First-principles data

monoclinic RuV (P2/m, monoclinic)
functional: DFT-r2SCAN
E_f: -0.32 eV/atom